## Rb3Ce2CdS6 (C2/m)
r²SCAN+rVV10 results
number of 4p electrons per rubidium atom in filled states: 6.0
normalized first moment of the occupied Rb 4p projected density of states about E_F: -11.18 eV
number of 5d electrons per cerium atom in filled states: 2.0
number of 4f electrons per cerium atom in filled states: 1.1
normalized first moment of the occupied Ce 4f projected density of states about E_F: -0.88 eV
number of 4d electrons per cadmium atom in filled states: 10

## As2S5 (diarsenic pentasulfide) (C2/c)
HSE06 results
calculated minimum direct energy gap: 2.29 eV
calculated electronic band gap E_g with SOC included: 2.18 eV
measured: As2S5 (amorphous): optical gap 2.2 eV (optical absorption edge)

## C4H2ClN3O2 (Pna2_1)
r²SCAN+rVV10 results
mean Bader basin volume V_Bader of C: 8.1 Å^3
mean Bader basin volume V_Bader of H: 5.1 Å^3
mean Bader basin volume V_Bader of O: 15.4 Å^3
mean Bader basin volume V_Bader of N: 12.7 Å^3
mean Bader basin volume V_Bader of Cl: 27.8 Å^3

## CaIr4In2Sn4 (I-42m)
r²SCAN results
Re ε_r at 633 nm wavelength: 18
imaginary permittivity ε″ at 633 nm: 13

## Y2Zr3Ni2 (C2/m)
r²SCAN results
absorption cross section per particle volume (C_abs/V) for a small sphere immersed in water, 400 to 700 nm: 16 μm²/μm³
absorption cross section per particle volume (C_abs/V) for a small sphere immersed in water, 700 to 1350 nm: 5.1 μm²/μm³

## Cs2EuI4 (I4/mmm)
r²SCAN+rVV10 results
m_e* (DOS): 0.75 m₀
N_C (300 K): 1.6e+19 cm^-3
energy difference from the first conduction band to the next with the same spin: 0.49 eV
exchange splitting between the conduction band minima of the two spin channels: 0.52 eV
effective hole mass: 31 m₀
hole DOS effective mass: 17 m₀

## Cs6H3Br2Cl (C2/m)
r²SCAN+rVV10 shifted to the HSE06 gap results
energy at which direct absorption first reaches 1 per micrometre: 4.30 eV
calculated optical absorption onset relative to E_g: 0.20 eV
energy at which direct absorption first reaches 10 per micrometre: 4.64 eV
coefficient of direct absorption for 589 nm light: 0.00 per μm
ideal solar cell efficiency η (thickness L = 0.5 μm, direct absorption): 0.0 %

## Mg2FeO3 (P-1)
HSE06 results
calculated minimum direct energy gap: 3.45 eV

## Ti4Cu3Ga (R-3m)
r²SCAN results
remark: elastically unstable
density: 6.38 g/cc

## BaAg2AuIn (Imm2)
r²SCAN results
calculated band gap E_g: 0.00 eV

## CsS2IO8 (C2/m)
r²SCAN results
magnitude of the S quadrupole coupling constant: 9.39 MHz
highest ν_NQR(S): 4.84 MHz
electric field gradient V_zz at I: -217 ×10²¹ V/m²
EFG asymmetry (I): 0.08
magnitude of the I quadrupole coupling constant: 3611 MHz
highest ν_NQR(I): 1082 MHz

## anticotunnite dilithium sulfide
r²SCAN results
elastic tensor component C11: 94.3 GPa
elastic tensor component C12: 13.2 GPa
elastic tensor component C13: 19.3 GPa
elastic tensor component C22: 89.6 GPa
elastic tensor component C23: 19.3 GPa
elastic tensor component C33: 86.7 GPa

## Ba2VO2F5 (P-1)
r²SCAN results
energy separation between the two highest valence bands: 0.05 eV

## La3In7 (Cmmm)
r²SCAN results
number of 5d electrons per lanthanum atom in filled states: 2.4
normalized first moment of the occupied La 5d projected density of states about E_F: -1.92 eV
number of 4f electrons per lanthanum atom in filled states: 0.1
normalized first moment of the occupied La 4f projected density of states about E_F: -1.15 eV
number of 5s electrons per indium atom in filled states: 1.2
normalized first moment of the occupied In 5s projected density of states about E_F: -5.14 eV

## C26H32N2O8 (P-1)
r²SCAN+rVV10 results
electron effective mass m*: 6.30 m₀

## HgCd4Se5 (R3m)
HSE06 results
calculated minimum direct energy gap: 0.97 eV
calculated electronic band gap E_g with SOC included: 0.85 eV
calculated smallest same-k valence-to-conduction gap with SOC: 0.85 eV

## Ca2Ir2Al (Immm)
r²SCAN results
g(E_F): 0.33 per eV per atom

## TiF4 (titanium(IV) fluoride) (Pnma)
HSE06 results
calculated minimum direct energy gap: 6.46 eV
calculated electronic band gap E_g with SOC included: 6.46 eV

## Zr2TiAl3 (P63/mmc)
r²SCAN results
electric field gradient V_zz at Zr: 3.05 ×10²¹ V/m²
EFG asymmetry (Zr): 0.00
magnitude of the Zr quadrupole coupling constant: 13.0 MHz
highest ν_NQR(Zr): 3.89 MHz
electric field gradient V_zz at Ti: 3.45 ×10²¹ V/m²
EFG asymmetry (Ti): 0.00

## C23H22BrN3O3 (P1)
r²SCAN+rVV10 results
mean Bader basin volume V_Bader of C: 9.6 Å^3
mean Bader basin volume V_Bader of H: 6.2 Å^3
mean Bader basin volume V_Bader of O: 16.5 Å^3
mean Bader basin volume V_Bader of N: 12.9 Å^3
mean Bader basin volume V_Bader of Br: 37.5 Å^3

## CsK2PuO5 (Immm)
r²SCAN results
enthalpy of formation: -2.28 eV per atom

## MgSnO3 (magnesium metastannate) (I4/mcm)
r²SCAN results
m_e* (DOS): 0.26 m₀
N_C (300 K): 3.4e+18 cm^-3
energy distance from the lowest conduction band to the next: 2.64 eV
effective hole mass: 2.3 m₀
hole DOS effective mass: 15 m₀
N_v at room temperature: 1.5e+21 cm^-3

## Mn4Pd3Au8 (P4/mmm)
r²SCAN results
Mn 3d contribution to N(E_F) in states per eV per Mn atom: 0.24
Pd 4d contribution to N(E_F) in states per eV per Pd atom: 0.16
Au 5d contribution to N(E_F) in states per eV per Au atom: 0.063

## Li2TeO4 (lithium tellurate) (P4_122)
r²SCAN results
dE_g/dP: 42.1 meV/GPa
calculated dE_g/d ln V: -3.16 eV
calculated direct band gap deformation potential ∂E_g,dir/∂ln V: -3.08 eV
bulk modulus (K): 75.0 GPa

## Na2MgSi (P6_3/mmc)
r²SCAN results
m_e* (DOS): 0.43 m₀
N_C (300 K): 7e+18 cm^-3
energy distance from the lowest conduction band to the next: 2.59 eV
effective hole mass: 0.63 m₀
hole DOS effective mass: 3.3 m₀
N_v at room temperature: 1.5e+20 cm^-3

## C12H24Br8Fe3N24 (P-3)
HSE06 results
calculated minimum direct energy gap: 2.35 eV

## CrV2O4 (I4_1/a)
r²SCAN+U results
average spin moment per Cr atom including induced moments: 4 Bohr magnetons
average spin moment per V atom including induced moments: 2 Bohr magnetons

## NiRu2Ir6 (C2/m), 193Ir Mössbauer spectroscopy
r²SCAN results
⟨δ⟩ relative to Ir metal: 0.48 mm/s

## YRhSbO (P4/nmm)
r²SCAN results
Im ε_inter at ħω = 3 eV: 8.7
Im ε_inter at ħω = 5 eV: 7.3

## Nb12Sn3Ge (Pmmm)
r²SCAN results
number of 4s electrons per germanium atom in filled states: 1.2
normalized first moment of the occupied Ge 4s projected density of states about E_F: -9.20 eV
number of 4p electrons per germanium atom in filled states: 2.9
normalized first moment of the occupied Ge 4p projected density of states about E_F: -3.30 eV

## Au8InGa2 (C2/m)
r²SCAN results
mean imaginary dielectric constant ε₂ due to interband transitions at wavelengths of 800 to 2500 nm: 51

## Sn6P2TeSe3 (C2/m)
r²SCAN+rVV10 results
absorption cross section per particle volume (C_abs/V) for a small sphere immersed in water, 400 to 700 nm: 8.5 μm²/μm³
absorption cross section per particle volume (C_abs/V) for a small sphere immersed in water, 700 to 1350 nm: 2.9 μm²/μm³